Calculated properties

FeDy₆Te₂ (space group P6̄2m, #189) was studied in r2SCAN+rVV10, where its Dy 5d projected DOS at the Fermi level (states/eV per Dy atom) equals 0.83, its Fe 3d projected DOS at the Fermi level (states/eV per Fe atom) equals 0.72, its Te 5s projected DOS at the Fermi level (states/eV per Te atom) equals 0.006 and its Te 5p projected DOS at the Fermi level (states/eV per Te atom) equals 0.064. Within DFT-r2SCAN, Zn₂Au₄LaCa (space group P4/mmm, #123) is found to have a Ca 3d projected DOS at the Fermi level (states/eV per Ca atom) of 0.41, a La 5d projected DOS at the Fermi level (states/eV per La atom) of 0.95, a La 4f projected DOS at the Fermi level (states/eV per La atom) of 0.12, an Au 5d projected DOS at the Fermi level (states/eV per Au atom) of 0.052 and a Zn 3d projected DOS at the Fermi level (states/eV per Zn atom) of 0.004. Cu₃Si₂ (space group R3̄m, #166) was studied in DFT-r2SCAN, where its Cu 3d projected DOS at the Fermi level (states/eV per Cu atom) equals 0.095 and its Si 3p projected DOS at the Fermi level (states/eV per Si atom) equals 0.26. Zn₉PtPd₂ (space group P1̄, #2) was studied in DFT-r2SCAN, where its Pd 4d projected DOS at the Fermi level (states/eV per Pd atom) equals 0.12, its Pt 5d projected DOS at the Fermi level (states/eV per Pt atom) equals 0.17 and its Zn 3d projected DOS at the Fermi level (states/eV per Zn atom) equals 0.005. Within DFT-r2SCAN, AuIrZr₆ (space group I4/mmm, #139) is found to have a Zr 4d projected DOS at the Fermi level (states/eV per Zr atom) of 0.71, an Ir 5d projected DOS at the Fermi level (states/eV per Ir atom) of 0.20 and an Au 5d projected DOS at the Fermi level (states/eV per Au atom) of 0.044. Rh₃Ba₅N₃ (space group P6̄2m, #189) was studied in DFT-r2SCAN, where its Ba 5d projected DOS at the Fermi level (states/eV per Ba atom) equals 0.53, its Rh 4d projected DOS at the Fermi level (states/eV per Rh atom) equals 0.38 and its N 2p projected DOS at the Fermi level (states/eV per N atom) equals 0.18. Within DFT-r2SCAN, AlGa₅Mn₆ (space group Cmmm, #65) is found to have a Mn 3d projected DOS at the Fermi level (states/eV per Mn atom) of 0.40, a Ga 4s projected DOS at the Fermi level (states/eV per Ga atom) of 0.007, a Ga 4p projected DOS at the Fermi level (states/eV per Ga atom) of 0.19 and an Al 3p projected DOS at the Fermi level (states/eV per Al atom) of 0.17. Within DFT-r2SCAN, Pb2EuAtF5 (space group P4/nmm) is found to have a Pb 6s projected DOS at the Fermi level (states/eV per Pb atom) of 0.00, a Pb 6p projected DOS at the Fermi level (states/eV per Pb atom) of 0.006, a Eu 5d projected DOS at the Fermi level (states/eV per Eu atom) of 0.001, a Eu 4f projected DOS at the Fermi level (states/eV per Eu atom) of 1.34, an At 6p projected DOS at the Fermi level (states/eV per At atom) of 0.001 and a F 2p projected DOS at the Fermi level (states/eV per F atom) of 0.001. Within DFT-r2SCAN, Pt₂MgLa₂ (space group P4/mbm, #127) is found to have a La 5d projected DOS at the Fermi level (states/eV per La atom) of 0.99, a La 4f projected DOS at the Fermi level (states/eV per La atom) of 0.10 and a Pt 5d projected DOS at the Fermi level (states/eV per Pt atom) of 0.14. Within r2SCAN+rVV10, ZnCuTe₂ (space group I4̄2d, #122) is found to have a Cu 3d projected DOS at the Fermi level (states/eV per Cu atom) of 0.56, a Zn 3d projected DOS at the Fermi level (states/eV per Zn atom) of 0.024, a Te 5s projected DOS at the Fermi level (states/eV per Te atom) of 0.010 and a Te 5p projected DOS at the Fermi level (states/eV per Te atom) of 0.89. Within DFT-r2SCAN, Ag₃GeO₄ (space group P4̄3n, #218) is found to have an Ag 4d projected DOS at the Fermi level (states/eV per Ag atom) of 0.44, a Ge 4s projected DOS at the Fermi level (states/eV per Ge atom) of 0.001, a Ge 4p projected DOS at the Fermi level (states/eV per Ge atom) of 0.021 and an O 2p projected DOS at the Fermi level (states/eV per O atom) of 0.33. CrY₆Te₂ (space group P6̄2m, #189) was studied in r2SCAN+rVV10, where its Y 4d projected DOS at the Fermi level (states/eV per Y atom) equals 0.74, its Cr 3d projected DOS at the Fermi level (states/eV per Cr atom) equals 0.26, its Te 5s projected DOS at the Fermi level (states/eV per Te atom) equals 0.006 and its Te 5p projected DOS at the Fermi level (states/eV per Te atom) equals 0.053. Within DFT-r2SCAN, Sn₂Pt₉Sc (space group P4/mmm, #123) is found to have a Sc 3d projected DOS at the Fermi level (states/eV per Sc atom) of 0.10, a Pt 5d projected DOS at the Fermi level (states/eV per Pt atom) of 0.55, a Sn 5s projected DOS at the Fermi level (states/eV per Sn atom) of 0.036 and a Sn 5p projected DOS at the Fermi level (states/eV per Sn atom) of 0.074. Sc2IrCuIn4 (space group Amm2) was studied in DFT-r2SCAN, where its Sc 3d projected DOS at the Fermi level (states/eV per Sc atom) equals 0.72, its Ir 5d projected DOS at the Fermi level (states/eV per Ir atom) equals 0.30, its Cu 3d projected DOS at the Fermi level (states/eV per Cu atom) equals 0.063, its In 5s projected DOS at the Fermi level (states/eV per In atom) equals 0.026 and its In 5p projected DOS at the Fermi level (states/eV per In atom) equals 0.25. ScCoPdZn (space group F-43m) was studied in DFT-r2SCAN, where its Sc 3d projected DOS at the Fermi level (states/eV per Sc atom) equals 0.43, its Co 3d projected DOS at the Fermi level (states/eV per Co atom) equals 0.28, its Pd 4d projected DOS at the Fermi level (states/eV per Pd atom) equals 0.073 and its Zn 3d projected DOS at the Fermi level (states/eV per Zn atom) equals 0.007. Within DFT-r2SCAN, Mg3PtGa3 (space group C2/m) is found to have a Pt 5d projected DOS at the Fermi level (states/eV per Pt atom) of 0.14, a Ga 4s projected DOS at the Fermi level (states/eV per Ga atom) of 0.054 and a Ga 4p projected DOS at the Fermi level (states/eV per Ga atom) of 0.37. Sn₄Ir₃RhBa₂ (space group P4̄m2, #115) was studied in DFT-r2SCAN, where its Ba 5d projected DOS at the Fermi level (states/eV per Ba atom) equals 0.52, its Rh 4d projected DOS at the Fermi level (states/eV per Rh atom) equals 0.70, its Ir 5d projected DOS at the Fermi level (states/eV per Ir atom) equals 0.65, its Sn 5s projected DOS at the Fermi level (states/eV per Sn atom) equals 0.054 and its Sn 5p projected DOS at the Fermi level (states/eV per Sn atom) equals 0.52. Within DFT-r2SCAN, Pt₁₀Na₃Si₅ (space group R32, #155) is found to have a Pt 5d projected DOS at the Fermi level (states/eV per Pt atom) of 0.33 and a Si 3p projected DOS at the Fermi level (states/eV per Si atom) of 0.36. Ca3IrAg2 (space group Cmmm) was studied in DFT-r2SCAN, where its Ca 3d projected DOS at the Fermi level (states/eV per Ca atom) equals 0.26, its Ir 5d projected DOS at the Fermi level (states/eV per Ir atom) equals 0.31 and its Ag 4d projected DOS at the Fermi level (states/eV per Ag atom) equals 0.020. Within DFT-r2SCAN, Au₂Co₂Y₅ (space group P1̄, #2) is found to have an Y 4d projected DOS at the Fermi level (states/eV per Y atom) of 0.82, a Co 3d projected DOS at the Fermi level (states/eV per Co atom) of 0.66 and an Au 5d projected DOS at the Fermi level (states/eV per Au atom) of 0.058. Within DFT-r2SCAN, GaNi₂LaSi (space group P4/nmm, #129) is found to have a La 5d projected DOS at the Fermi level (states/eV per La atom) of 0.86, a La 4f projected DOS at the Fermi level (states/eV per La atom) of 0.089, a Ni 3d projected DOS at the Fermi level (states/eV per Ni atom) of 0.70, a Ga 4s projected DOS at the Fermi level (states/eV per Ga atom) of 0.031, a Ga 4p projected DOS at the Fermi level (states/eV per Ga atom) of 0.61 and a Si 3p projected DOS at the Fermi level (states/eV per Si atom) of 0.57. Within DFT-r2SCAN, ZnMn4Se8 (space group F-43m) is found to have a Zn 3d projected DOS at the Fermi level (states/eV per Zn atom) of 0.008, a Mn 3d projected DOS at the Fermi level (states/eV per Mn atom) of 0.32 and a Se 4p projected DOS at the Fermi level (states/eV per Se atom) of 0.36. V7Ni6 (space group R-3m) was studied in DFT-r2SCAN, where its V 3d projected DOS at the Fermi level (states/eV per V atom) equals 1.08 and its Ni 3d projected DOS at the Fermi level (states/eV per Ni atom) equals 0.48. Within DFT-r2SCAN, InPtMg₃ (space group C2/m, #12) is found to have a Pt 5d projected DOS at the Fermi level (states/eV per Pt atom) of 0.11, an In 5s projected DOS at the Fermi level (states/eV per In atom) of 0.047 and an In 5p projected DOS at the Fermi level (states/eV per In atom) of 0.45.